Calculated properties

Crystal  Space group  System  Method  Remark  Result
rhombohedral LaAlO3  R-3c  interstitial H next to interstitial H, charge 0, Ci symmetry, local vibrational mode: the 3rd highest of 5, mainly a rattling of the whole H2 molecule  DFT (r2SCAN)  -  vibrational frequency in the harmonic approximation 1386 cm^-1; ω_harm (H → D at both defect H sites) 987 cm^-1
the gas-phase abstraction Zn(C2H5)2 + O → Zn(CH3CH)(C2H5) + OH  -  -  ωB97X-D3(BJ)  -  distance between the C and H atoms of the reacting bond in the first reactant 1.11 Å; C-H Mayer BO (reacting bond, reactant 1) 0.94; Hirshfeld atomic charge on zinc in reactant 1 0.48 e; Hirshfeld partial charge on C at the reaction center of the first reactant -0.26 e
YF3(010) with one added YF3 unit  -  reaction Y(hfac)2* + F* → YF(hfac)2(g) at the added Y atom (originally bonded to 6 F), in-plane supercell area: 1.66 nm2  rev-vdW-DF2//r2SCAN+rVV10  not checked against measurements  energy required for desorption of the etch product 2.17 eV
As DB with three Ga back bonds near the HfO2/(110) GaAs interface  -  1.2 Å into the GaAs from interface 2, the lower (110) face of GaAs against HfO2, total charge 0, reaction: As• + NH3 → As-NH2 + H  RPBE  one path at one site in one model; the released atom ends up bonded, not free; more than one step, with one saddle converged; not checked against measurements  saddle-point energy relative to the neutral dangling bond and NH3 at infinite separation 2.72 eV
cubic diamond (C)  -  Hf(C) defect, charge +1, spin 1/2, about Cs symmetry, nucleus: C with 3 C at 1.46 to 1.53 Å and 1 Hf at 1.89 Å, with the most spin, mean of 2 alike  r2SCAN on HSE06 geometries  -  net unpaired spin inside the atomic Voronoi polyhedron 0.229 electrons
alpha-quartz SiO2  -  Au(Si) defect, energetically preferred configuration in each charge state  hybrid DFT (HSE06)  the supercell may bias an open shell's anisotropy; depends on the cell's size; not checked against measurements  Fermi level above EV at which the stable charge state changes between +1 and 0, for a hydrostatic volume change of -1.5% 0.779 eV; Fermi level above EV at which the stable charge state changes between +1 and 0, for a hydrostatic volume change of +1.5% 0.708 eV; ε(+1/0) − E_VBM at -2% biaxial (001) strain 0.829 eV; ε(+1/0) − E_VBM at +2% biaxial (001) strain 0.662 eV; (+1/0) charge transition level above the VBM at -1% strain under uniaxial stress along [100], most favorable defect orientation 0.750 eV; (+1/0) charge transition level above the VBM at +1% strain under uniaxial stress along [100], most favorable defect orientation 0.706 eV
activated complex in the gas-phase protolytic reaction HfCl4 + HN(CH3)2 → Hf(N(CH3)2)Cl3 + HCl  -  on the singlet potential energy surface  ωB97X-D3(BJ)  -  interatomic distance R(Hf-Cl) of the cleaving bond 3.41 Å; Mayer bond order of the scissile hafnium–chlorine bond 0.15; interatomic distance R(H-N) of the cleaving bond 1.96 Å; Mayer bond order of the scissile hydrogen–nitrogen bond 0.04; r(Hf–N) for the bond being formed 2.01 Å; Mayer bond index for the forming Hf-N bond 1.07
non-polar Pbcn phase of Hf0.5Zr0.5O2 with 12.5% of the cations replaced by Sc and 6.25% by Mo  -  stress-free, Hf13Zr13Sc4Mo2O64 SQS supercell, one configuration  HSE06 on r2SCAN+rVV10 geometries  not checked against measurements  total energy difference with respect to the polar Pca2_1 polymorph -14.1 meV per formula unit
transfer of one iodine atom from adsorbed Al(acac)I2 to the Al/Ir-terminated IrAl(110) surface to form adsorbed Al(acac)I  -  acac: acetylacetonate  rev-vdW-DF2  -  TS Al···I distance (bond cleavage) 3.13 Å; ν‡ (magnitude of the imaginary frequency, fixed slab) 35 cm^-1; net charge on the adsorbate at the saddle point (Bader partitioning) -0.70 e; ZPE difference between transition state and initial state -0.01 eV
bilayer of GaSe-type GaInS2 (S-Ga-In-S from the bottom) on GaSe midway between AbbA BccB and AbbA CaaC stacking  -  bottom-up stacking notation, uppercase anions, strained into a commensurate 1×1 cell  DFT (LDA)  not checked against measurements  ΔE_stack w.r.t. AbbA BccB 16.90 meV per unit cell; interlayer distance between facing atomic planes 3.159 Å; out-of-plane potential difference (top minus bottom, in vacuum) -383.0 mV
orthorhombic NiSi  Pnma, orthorhombic  randomly distributed substitutional In on Si sites, concentration 6% on the silicon sublattice, 3.1 per 100 sites overall  DFT (PBEsol)  -  typical nearest-neighbour In–In separation 4.57 Å; typical nearest-neighbor distance from In to Si 2.80 Å; typical nearest-neighbor distance from In to Ni 2.47 Å; typical nearest-neighbour Si–Si separation 2.65 Å; typical nearest-neighbor distance from Si to Ni 2.27 Å; typical nearest-neighbour Ni–Ni separation 2.62 Å
reactant adduct in the vapor-phase protolysis step WCl3F2 + HF → WCl2F3 + HCl  -  spin multiplicity 2  ωB97X-D3(BJ)  -  r(H–Cl) for the bond made in the reaction 2.32 Å; hydrogen-chlorine bond order from Mayer analysis for the bond that the reaction forms 0.08
amorphous In-Ga-Zn-O (In:Ga:Zn = 4:1:1)  -  In atom (bonded to 4 O and 1 H; to 5 O without the defect; 2.02 Å from the defect) at an O vacancy holding one H (charge -1; as H on metal; the missing O was bonded to 3 In; nearest metals In at 2.0 Å, In at 2.1 Å, In at 2.3 Å, In at 3.1 Å and In at 3.3 Å)  DFT (r2SCAN)  such values missed their lab check, which had only other elements; a learned potential made the glass; metals trap two of the electrons, and in HSE06 such forms are almost never as stable as charge +1; includes a lasting rearrangement of the glass  C_Q(¹¹⁵In) 292 MHz; quadrupolar asymmetry 0.56
Sn on Ga's site with added H near the interface of amorphous Al2O3 on β-Ga2O3(-201)  -  0.5 Å into the β-Ga2O3 from interface 1  hybrid DFT (HSE06)  one site in one model; a metastable level; includes a wider rearrangement of the stack; this method missed its lab check  (+1/0) defect level above EV of β-Ga2O3 2.38 eV
amorphous In-Zn oxide (In:Zn = 1:5)  -  O atom (bonded to 2 In and 3 Zn; to 2 In and 2 Zn without the defect; 3.20 Å from the defect) at an O vacancy (charge +2; the missing O was bonded to 2 In and 2 Zn; nearest metals Zn at 2.3 Å, Zn at 2.4 Å, In at 2.4 Å, In at 2.7 Å and Zn at 2.9 Å)  DFT (r2SCAN)  not checked against measurements; a learned potential made the glass; without the cell's charged background, about 0.2 eV higher per unit of positive charge; with the core hole its sign may differ  O 1s XPS binding energy shift (initial-state approximation) referenced to the mean of all O sites in the defect-free film 0.14 eV; initial-state chemical shift of the O 1s XPS binding energy from the same atom's defect-free value 0.32 eV
Ge(001)-(2×1) with no spectator adsorbates around the reaction site  -  reaction SiH2CH3* → SiH(CH3)* + H* (decomposition of an adsorbed fragment; the group's H moves to a surface Ge atom that is two bonds from its site, and its Si atom bonds to a surface Ge atom that is two bonds from its site) at the two atoms of one dimer (Ge-SiH2CH3 and Ge-H), 2.56 nm² simulation cell  r2SCAN+rVV10  this method missed its lab check on barriers; may be too high, as neighbouring dimers tilt alike at a saddle  activation barrier 0.90 eV; reverse activation barrier Ea(rev) 0.80 eV